| Formula | Symmetry | Case | Method | Remark | Result |
|---|---|---|---|---|---|
| Pb5SSe2Te2 | No. 107 | (100)-oriented surface, 9.3 Å film | HSE06 | - | valence band maximum below the vacuum level 4.75 eV |
| InPd14Mg | No. 123 | neutral vacancy on the Pd sublattice (site 4 of 5), 32-atom cell, from the pure elements | PBEsol | - | ΔEf 1.17 eV |
| GaSnF5 | No. 15 | Bi-on-Sn substitution, 1 in 4 | MN15 | doubtful | theoretical largest eigenvalue gap in the neighborhood of the Fermi level 3.536 eV |
| BaCo2Ge2 | I4/mmm | (100) surface, 9.9 Å film | PBEsol | - | γ_surf 1.43 J/m^2 |
| Pb2Ag5O6 | No. 162 | Al-on-Pb substitution, 1 in 4 | PBEsol | - | density of states N(E) averaged over approximately EF ± 0.4 eV 0.078 states/eV per atom |
| Al3Ag2La2 | No. 12 | Si-on-Al substitution (5-fold site), 1 in 12 | r²SCAN+rVV10 | - | substitution energy E_sub -0.24 eV |
| Bi2Ti6N | - | slab cut parallel to the (0001) plane, about 14 Å thick (on the ordered crystal's own axes) | HSE06 | - | theoretical bandgap energy 0.00 eV |
| PdTa | No. 129 | Mg-on-Pd substitution, 1 in 16 | r2SCAN | - | density of states N(E) averaged over approximately EF ± 0.4 eV 0.648 states/eV per atom |
| WV | No. 74 | - | PBEsol | - | theoretical bandgap energy 0.00 eV |
| AuCaBa2 | No. 160 | - | vdW-DF-C09 | - | density of states N(E) averaged over approximately EF ± 0.4 eV 0.885 states/eV per atom |
| Zn6Mo | No. 225 | - | vdW-DF3-opt1 | - | density of states N(E) averaged over approximately EF ± 0.4 eV 0.675 states/eV per atom |
| In3Se4 | - | 2D slab | HISS | - | density of states N(E) averaged over approximately EF ± 0.4 eV 0.146 states/eV per atom |
| AlGa3In3Sb7 | No. 1 | neutral In self-interstitial, 28-atom cell, from the pure elements | rev-vdW-DF2 | doubtful: it includes the strain energy of another functional's geometry | ΔEf 1.57 eV |
| Ru2Rh3CoAl6 | I4/mmm | neutral Rh vacancy (14-fold site), 24-atom cell | PBEsol | - | density of states N(E) averaged over approximately EF ± 0.4 eV 0.270 states/eV per atom |
| CuNi3 | No. 12 | (010)-oriented surface, 3.7 Å film | HISS | doubtful: the run may have ended in a false, metastable or unconverged electronic or spin state | density of states N(E) averaged over approximately EF ± 0.2 eV 0.164 states/eV per atom; spin polarisation near the Fermi level 1.87 %; maximum local spin moment 1.021 μ_B |
| PtCaAs | No. 187 | neutral Pt on the As site (site 2 of 2), 36-atom cell | PBEsol | doubtful | density of states N(E) averaged over approximately EF ± 0.4 eV 0.464 states/eV per atom |